Relaxed structures from a DFT study of the etch step *Ga + *NH2 + HCl(g) + H2O(g) → *Ga-Cl + H2O(g) + NH3(g) (HCl turning NH2 into NH3, with H2O as the proton's relay) on GaN(10-10), with one NH2 on each top Ga and one H on each top N

They can include metastable forms, forms that only their symmetry keeps from distorting, and reference structures, such as a clean host or a free molecule. Many lattices were held, and may come from another functional. Learned potentials proposed many of the starting structures, and made any amorphous part.

A slab (1 Cl, 48 Ga, 34 H and 59 N atoms), relaxed in r2SCAN+rVV10 with the first 72 atoms held:
142
Lattice="10.8451 0 0 -4.9375 9.0948 0 0 0 30" pbc="T T F"
H 2.153 0.94 6
H 4.947 2.454 6.001
H 7.739 3.969 6
H -0.313 5.485 6.001
H 2.476 7.003 6
H 5.271 8.517 6.001
H 4.32 0.944 6.148
H 7.113 2.458 6.148
H -0.94 3.975 6.149
H 1.854 5.49 6.149
H 4.644 7.007 6.148
H -3.407 8.523 6.148
N 1.445 0.383 6.471
N 4.237 1.899 6.471
N 7.03 3.414 6.471
N -1.023 4.93 6.472
N 1.769 6.446 6.472
N 4.561 7.962 6.471
H 8.385 1.216 7.479
H 0.332 2.733 7.479
H 3.125 4.248 7.479
H 5.918 5.764 7.479
H -2.135 7.279 7.479
H 0.656 8.796 7.479
Ga 1.394 0.711 8.309
Ga 4.186 2.227 8.309
Ga 6.979 3.743 8.309
Ga -1.074 5.258 8.309
Ga 1.718 6.775 8.31
Ga 4.51 8.29 8.309
N 8.537 0.934 8.448
N 0.484 2.45 8.448
N 3.276 3.966 8.448
N 6.068 5.481 8.448
N -1.985 6.997 8.448
N 0.807 8.513 8.448
Ga 6.809 0.778 9.312
N 3.084 0.95 9.274
Ga -1.244 2.294 9.312
N 5.876 2.466 9.274
Ga 1.548 3.81 9.312
N 8.668 3.982 9.274
Ga 4.341 5.326 9.312
N 0.615 5.498 9.275
Ga -3.712 6.841 9.312
N 3.407 7.013 9.274
Ga -0.92 8.357 9.312
N 6.199 8.529 9.274
N 7.122 0.198 11.127
Ga 2.79 1.514 11.105
N -0.93 1.714 11.127
Ga 5.582 3.03 11.106
N 1.862 3.23 11.127
Ga 8.374 4.546 11.106
N 4.654 4.745 11.127
Ga 0.321 6.062 11.106
N -3.399 6.261 11.127
Ga 3.113 7.577 11.106
N -0.607 7.777 11.128
Ga 5.905 9.093 11.105
Ga 5.421 0.001 12.048
N 1.697 0.198 12.031
Ga 8.213 1.517 12.047
N 4.489 1.714 12.031
Ga 0.16 3.033 12.048
N 7.282 3.229 12.032
Ga 2.952 4.549 12.048
N -0.771 4.745 12.031
Ga 5.745 6.064 12.048
N 2.021 6.261 12.031
Ga -2.309 7.58 12.048
N 4.813 7.777 12.031
Ga 1.395 0.756 13.865
N 8.52 0.956 13.876
Ga 4.186 2.277 13.866
N 0.465 2.47 13.876
Ga 6.98 3.788 13.865
N 3.256 3.987 13.876
Ga -1.073 5.305 13.867
N 6.049 5.502 13.88
Ga 1.719 6.824 13.866
N -2.005 7.019 13.886
Ga 4.51 8.336 13.867
N 0.789 8.536 13.881
Ga 6.823 0.759 14.805
N 3.096 0.953 14.789
Ga -1.234 2.273 14.804
N 5.888 2.471 14.787
Ga 1.554 3.789 14.799
N -2.166 3.989 14.794
Ga 4.346 5.305 14.804
N 0.626 5.505 14.791
Ga 7.136 6.816 14.804
N 3.419 7.02 14.791
Ga -0.906 8.337 14.803
N -4.633 8.532 14.793
Ga 10.827 0.017 16.612
N 7.125 0.199 16.629
Ga 2.781 1.546 16.605
N 9.907 1.714 16.63
Ga 5.579 3.057 16.608
N 1.851 3.234 16.624
Ga 8.372 4.554 16.619
N 4.65 4.75 16.628
Ga 0.331 6.066 16.619
Ga 3.107 7.592 16.618
N -0.599 7.77 16.648
N 7.442 6.255 16.651
N 1.715 0.178 17.488
N 4.511 1.686 17.473
N 7.299 3.206 17.5
N -0.748 4.713 17.495
N 2.047 6.226 17.495
Ga -2.304 7.575 17.525
N 4.831 7.751 17.495
Ga 8.226 1.482 17.608
Ga 0.179 2.984 17.601
Ga 2.977 4.495 17.608
Ga 5.75 6.022 17.618
Ga 0.515 9.065 17.608
H 1.543 0.545 18.435
H 4.31 2.036 18.415
H 7.062 3.571 18.433
H -0.926 5.037 18.45
H 1.887 6.572 18.449
H 4.667 8.121 18.439
N 8.592 0.852 19.347
N 0.526 2.319 19.326
N 3.189 3.968 19.386
N 5.991 5.327 19.353
N 0.91 8.512 19.365
H 7.92 0.135 19.618
H -0.212 1.682 19.624
H 2.655 3.15 19.659
H 4.139 3.885 19.728
Cl -2.014 6.99 19.66
H 0.159 7.945 19.749
H 6.785 5.761 19.815
H 5.188 5.525 19.946
H 5.934 0.205 20.001
H 8.55 1.569 20.066
H 0.628 3.023 20.05

A slab (1 Cl, 48 Ga, 34 H and 59 N atoms), relaxed in r2SCAN+rVV10 with the first 72 atoms held:
142
Lattice="10.8451 0 0 -4.9375 9.0948 0 0 0 30" pbc="T T F"
H 2.153 0.94 6
H 4.947 2.454 6.001
H 7.739 3.969 6
H -0.313 5.485 6.001
H 2.476 7.003 6
H 5.271 8.517 6.001
H 4.32 0.944 6.148
H 7.113 2.458 6.148
H -0.94 3.975 6.149
H 1.854 5.49 6.149
H 4.644 7.007 6.148
H -3.407 8.523 6.148
N 1.445 0.383 6.471
N 4.237 1.899 6.471
N 7.03 3.414 6.471
N -1.023 4.93 6.472
N 1.769 6.446 6.472
N 4.561 7.962 6.471
H 8.385 1.216 7.479
H 0.332 2.733 7.479
H 3.125 4.248 7.479
H 5.918 5.764 7.479
H -2.135 7.279 7.479
H 0.656 8.796 7.479
Ga 1.394 0.711 8.309
Ga 4.186 2.227 8.309
Ga 6.979 3.743 8.309
Ga -1.074 5.258 8.309
Ga 1.718 6.775 8.31
Ga 4.51 8.29 8.309
N 8.537 0.934 8.448
N 0.484 2.45 8.448
N 3.276 3.966 8.448
N 6.068 5.481 8.448
N -1.985 6.997 8.448
N 0.807 8.513 8.448
Ga 6.809 0.778 9.312
N 3.084 0.95 9.274
Ga -1.244 2.294 9.312
N 5.876 2.466 9.274
Ga 1.548 3.81 9.312
N 8.668 3.982 9.274
Ga 4.341 5.326 9.312
N 0.615 5.498 9.275
Ga -3.712 6.841 9.312
N 3.407 7.013 9.274
Ga -0.92 8.357 9.312
N 6.199 8.529 9.274
N 7.122 0.198 11.127
Ga 2.79 1.514 11.105
N -0.93 1.714 11.127
Ga 5.582 3.03 11.106
N 1.862 3.23 11.127
Ga 8.374 4.546 11.106
N 4.654 4.745 11.127
Ga 0.321 6.062 11.106
N -3.399 6.261 11.127
Ga 3.113 7.577 11.106
N -0.607 7.777 11.128
Ga 5.905 9.093 11.105
Ga 5.421 0.001 12.048
N 1.697 0.198 12.031
Ga 8.213 1.517 12.047
N 4.489 1.714 12.031
Ga 0.16 3.033 12.048
N 7.282 3.229 12.032
Ga 2.952 4.549 12.048
N -0.771 4.745 12.031
Ga 5.745 6.064 12.048
N 2.021 6.261 12.031
Ga -2.309 7.58 12.048
N 4.813 7.777 12.031
Ga 1.395 0.758 13.867
N 8.518 0.956 13.877
Ga 4.186 2.277 13.867
N 0.465 2.471 13.877
Ga 6.98 3.788 13.866
N 3.255 3.988 13.877
Ga -1.072 5.307 13.866
N 6.048 5.501 13.88
Ga 1.72 6.825 13.868
N -2.004 7.021 13.885
Ga 4.51 8.338 13.866
N 0.789 8.536 13.882
Ga 6.821 0.76 14.807
N 3.096 0.956 14.795
Ga 9.609 2.274 14.803
N 5.887 2.471 14.787
Ga 1.555 3.789 14.801
N -2.163 3.99 14.789
Ga 4.346 5.305 14.807
N 0.627 5.507 14.794
Ga 7.135 6.818 14.801
N 3.42 7.021 14.794
Ga -0.907 8.339 14.805
N -4.634 8.534 14.794
Ga 10.825 0.016 16.615
N 7.123 0.198 16.633
Ga 2.785 1.549 16.613
N 9.906 1.712 16.629
Ga 5.58 3.055 16.61
N 1.848 3.234 16.63
Ga 8.365 4.558 16.613
N 4.639 4.745 16.631
Ga 0.327 6.075 16.619
N 7.438 6.259 16.641
Ga 3.114 7.598 16.619
N -0.602 7.777 16.652
N 1.712 0.182 17.491
N 4.508 1.697 17.492
N 7.305 3.201 17.485
N -0.752 4.722 17.492
N 2.044 6.242 17.502
Ga -2.311 7.572 17.524
N 4.84 7.743 17.507
Ga 8.223 1.487 17.607
Ga 0.166 2.991 17.598
Ga 2.959 4.508 17.606
Ga 5.752 6.007 17.625
Ga 0.51 9.075 17.613
H 1.55 0.53 18.444
H 4.333 2.068 18.435
H 7.076 3.621 18.404
H -0.944 5.042 18.445
H 1.864 6.619 18.441
H 4.669 8.121 18.447
N 8.588 0.834 19.342
N 0.482 2.349 19.341
N 6.072 5.192 19.278
N 3.24 3.856 19.352
N 0.889 8.489 19.368
H 7.917 0.111 19.6
H -0.223 1.657 19.594
H 2.529 3.163 19.588
H 5.264 4.702 19.653
Cl -2.071 6.997 19.663
H 0.105 7.959 19.741
H 5.935 0.182 20.003
H 6.5 5.759 20
H 8.531 1.543 20.068
H 0.455 3.065 20.062
H 3.197 4.566 20.077

A slab (1 Cl, 48 Ga, 34 H and 59 N atoms), relaxed in r2SCAN+rVV10 with the first 72 atoms held:
142
Lattice="10.8451 0 0 -4.9375 9.0948 0 0 0 30" pbc="T T F"
H 2.153 0.94 6
H 4.947 2.454 6.001
H 7.739 3.969 6
H -0.313 5.485 6.001
H 2.476 7.003 6
H 5.271 8.517 6.001
H 4.32 0.944 6.148
H 7.113 2.458 6.148
H -0.94 3.975 6.149
H 1.854 5.49 6.149
H 4.644 7.007 6.148
H -3.407 8.523 6.148
N 1.445 0.383 6.471
N 4.237 1.899 6.471
N 7.03 3.414 6.471
N -1.023 4.93 6.472
N 1.769 6.446 6.472
N 4.561 7.962 6.471
H 8.385 1.216 7.479
H 0.332 2.733 7.479
H 3.125 4.248 7.479
H 5.918 5.764 7.479
H -2.135 7.279 7.479
H 0.656 8.796 7.479
Ga 1.394 0.711 8.309
Ga 4.186 2.227 8.309
Ga 6.979 3.743 8.309
Ga -1.074 5.258 8.309
Ga 1.718 6.775 8.31
Ga 4.51 8.29 8.309
N 8.537 0.934 8.448
N 0.484 2.45 8.448
N 3.276 3.966 8.448
N 6.068 5.481 8.448
N -1.985 6.997 8.448
N 0.807 8.513 8.448
Ga 6.809 0.778 9.312
N 3.084 0.95 9.274
Ga -1.244 2.294 9.312
N 5.876 2.466 9.274
Ga 1.548 3.81 9.312
N 8.668 3.982 9.274
Ga 4.341 5.326 9.312
N 0.615 5.498 9.275
Ga -3.712 6.841 9.312
N 3.407 7.013 9.274
Ga -0.92 8.357 9.312
N 6.199 8.529 9.274
N 7.122 0.198 11.127
Ga 2.79 1.514 11.105
N -0.93 1.714 11.127
Ga 5.582 3.03 11.106
N 1.862 3.23 11.127
Ga 8.374 4.546 11.106
N 4.654 4.745 11.127
Ga 0.321 6.062 11.106
N -3.399 6.261 11.127
Ga 3.113 7.577 11.106
N -0.607 7.777 11.128
Ga 5.905 9.093 11.105
Ga 5.421 0.001 12.048
N 1.697 0.198 12.031
Ga 8.213 1.517 12.047
N 4.489 1.714 12.031
Ga 0.16 3.033 12.048
N 7.282 3.229 12.032
Ga 2.952 4.549 12.048
N -0.771 4.745 12.031
Ga 5.745 6.064 12.048
N 2.021 6.261 12.031
Ga -2.309 7.58 12.048
N 4.813 7.777 12.031
Ga 1.396 0.755 13.867
N 8.518 0.956 13.876
Ga 4.186 2.276 13.866
N 0.465 2.469 13.877
Ga 6.979 3.788 13.868
N 3.257 3.988 13.877
Ga -1.074 5.305 13.867
N 6.049 5.501 13.881
Ga 1.718 6.823 13.868
N -2.004 7.019 13.885
Ga 4.508 8.336 13.866
N 0.79 8.536 13.881
Ga 6.822 0.76 14.806
N 3.098 0.954 14.788
Ga -1.235 2.274 14.803
N 5.887 2.472 14.793
Ga 1.556 3.788 14.801
N -2.166 3.989 14.795
Ga 4.347 5.304 14.806
N 0.625 5.504 14.793
Ga 7.137 6.817 14.804
N 3.418 7.019 14.794
Ga -0.906 8.338 14.804
N 6.209 8.53 14.788
Ga 10.827 0.02 16.61
N 7.12 0.201 16.632
Ga 2.781 1.542 16.609
N 9.904 1.716 16.627
Ga 5.575 3.051 16.616
N 1.863 3.24 16.626
Ga -2.47 4.552 16.621
N 4.652 4.749 16.632
Ga 0.322 6.061 16.62
Ga 3.103 7.596 16.618
N -0.599 7.769 16.648
N 7.445 6.252 16.65
N 1.715 0.168 17.471
N 4.505 1.688 17.494
N 7.296 3.209 17.502
N -0.743 4.696 17.502
N 2.036 6.234 17.502
Ga -2.306 7.579 17.525
N 4.827 7.754 17.495
Ga 8.225 1.486 17.605
Ga 0.197 2.965 17.605
Ga 2.975 4.515 17.606
Ga 5.752 6.028 17.613
Ga 0.51 9.066 17.612
H 1.493 0.579 18.398
H 4.273 2.022 18.437
H 7.068 3.562 18.44
H 1.862 6.62 18.439
H 4.676 8.129 18.439
H -0.92 5.023 18.456
N 0.601 2.195 19.254
N 8.583 0.887 19.355
N 3.284 3.879 19.351
N 6.015 5.371 19.363
N 0.921 8.475 19.358
H 7.936 0.15 19.627
H 4.248 4.043 19.633
Cl -1.987 6.983 19.659
H -0.164 1.82 19.801
H 1.306 2.632 19.833
H 6.873 5.746 19.76
H 0.14 7.954 19.751
H 5.994 0.164 19.991
H 5.279 5.689 19.989
H 8.506 1.609 20.066
H 2.701 4.311 20.063
